First-principles data

compound  theory  result
Si migration along O-Si⁴⁺-O at the Si(111)/SiO2 interface under +2.5% strain (model A, around site 29, Si-O-Si angles 148° and 131°)  PET-MAD (a learned potential)  ΔEf referenced to the same atom in the Si crystal 2.41 eV; diffusion barrier 2.96 eV
Ar jump for entry 15 (2.34 Å Si–Si bond, 138° Si–O–Si bridge) of the model A Si(001)–SiO2 interface, following C (in place of Si⁰), Si²⁺ and O in that order  HSE06 (VASP, on relaxed structures)  ΔEf referenced to the same atom in the Si crystal -5.03 eV; diffusion barrier 0.236 eV
P hopping along Si²⁺-O-Si²⁺ at a thick Si(001)/SiO2 interface, model D (across 19: Si-O-Si 147°) at +0.5% strain  HSE06 (CP2K, on a learned potential's structure, mesh: 2)  ΔEf referenced to the same atom in the Si crystal 2.54 eV; final-state energy relative to the initial state of the hop 0.177 eV
C hopping along C(for Si²⁺)-O-Si²⁺ at a Si(001)/SiO2 interface, model A (across 7: Si-O-Si 138°) at -6.0% strain  PET-MAD (a learned potential)  ΔEf referenced to the same atom in the Si crystal 1.86 eV; final-state energy relative to the initial state of the hop 1.27 eV
Ge migration along O-Si⁴⁺-O at the Si(001)/SiO2 interface under -5.0% strain (model A, around site 4, Si-O-Si angles 126° and 162°)  HSE06 (CP2K, on a learned potential's structure)  ΔEf referenced to the same atom in the Si crystal 4.09 eV; final-state energy relative to the initial state of the hop 0.429 eV
As hopping along Si⁰-Si³⁺-O at a Si(111)/SiO2 interface, model A (entry 13: Si-Si 2.34 Å, Si-O-Si 133°) at -7.8% strain  PET-MAD (a learned potential)  ΔEf referenced to the same atom in the Si crystal 2.73 eV; final-state energy relative to the initial state of the hop 2.67 eV
Ge hopping along Si¹⁺-Sn(for Si²⁺)-O at a Si(110)/SiO2 interface, model D (entry 71: Si-Si 2.49 Å, Si-O-Si 163°) at +2.0% strain  PET-MAD (a learned potential)  ΔEf referenced to the same atom in the Si crystal 2.84 eV; final-state energy relative to the initial state of the hop -1.25 eV
B jump along Si⁰–Si³⁺–O at Si(001)/SiO2 with interface roughness (entry 19, d_Si–Si = 2.35 Å, θ_Si–O–Si = 140°)  r2SCAN (CP2K, relaxed)  ΔEf referenced to the same atom in the Si crystal 2.06 eV; diffusion barrier 2.25 eV